Simulation summary

| compound | space group | case | method | remark | energy of substitution [eV] |
|---|---|---|---|---|---|
| cubic Ni₃Bi₂Se₂ | I2₁3 | phosphorus atom occupying a selenium lattice site, 1 in 8 | r2SCAN meta-GGA | - | 0.38 |
| monoclinic Ag₃SbTe₄ | C2/m | polonium atom occupying a tellurium lattice site (next to 4 Ag and 2 Sb), 1 in 12 | PET-MAD-S 1.6 (machine-learned potential) | - | 0.16 |
| monoclinic Bi₂Se₃O₁₀ | C2/c | indium atom occupying a selenium lattice site (4-fold site), 1 in 6 | DFT (PBEsol) | - | 1.54 |
| hexagonal NbW₃CN₃ | P-6m2 | molybdenum atom occupying a tungsten lattice site, 1 in 9 | AM05 | doubtful: it includes the strain energy of another functional's geometry | -0.36 |